HSE06 predicts that an O vacancy holding one H (charge 0; as H on metal; the missing O was bonded to 2 Ga and 2 Zn; nearest metals Zn at 2.0 Å, Zn at 2.1 Å, Ga at 2.1 Å, Ga at 2.3 Å and Zn at 3.1 Å) in amorphous mixed oxide of indium, gallium and zinc in the atomic proportions 1:3:6 (remark: not checked against measurements; a learned potential made the glass) has a relative energy referenced to the average of the two adjacent charge states (if positive, not stable at any Fermi level) of 1.32 eV.